compound, symmetry, functional, result
monoclinic CrBaF6, C2/m, r2SCAN+U, Ba 5p PDOS per atom integrated over occupied states 6.0; occupied Ba 5p band center relative to the valence band maximum -9.72 eV; Cr 3d PDOS per atom integrated over occupied states 3.6; occupied Cr 3d band center relative to the valence band maximum -3.37 eV; F 2p PDOS per atom integrated over occupied states 5.6; occupied F 2p band center relative to the valence band maximum -3.05 eV
tetragonal Ir2SrSi2, P4/nmm, DFT (r2SCAN), Ir 5d PDOS per atom integrated over occupied states 8.2; normalized first moment of the occupied Ir 5d projected density of states about EF -3.35 eV; Si 3p PDOS per atom integrated over occupied states 2.8; normalized first moment of the occupied Si 3p projected density of states about EF -4.15 eV
trigonal Sn3Pd4Sc2, P-3m1, DFT (r2SCAN), Sc 3d PDOS per atom integrated over occupied states 1.8; normalized first moment of the occupied Sc 3d projected density of states about EF -2.51 eV; Pd 4d PDOS per atom integrated over occupied states 9.4; normalized first moment of the occupied Pd 4d projected density of states about EF -3.44 eV; Sn 5s PDOS per atom integrated over occupied states 1.4; normalized first moment of the occupied Sn 5s projected density of states about EF -7.80 eV
orthorhombic Sn5Au6Nd3, Pmmn, DFT (r2SCAN), Nd 5d PDOS per atom integrated over occupied states 2.3; normalized first moment of the occupied Nd 5d projected density of states about EF -2.51 eV; Au 5d PDOS per atom integrated over occupied states 9.6; normalized first moment of the occupied Au 5d projected density of states about EF -5.04 eV; Sn 5s PDOS per atom integrated over occupied states 1.5; normalized first moment of the occupied Sn 5s projected density of states about EF -7.72 eV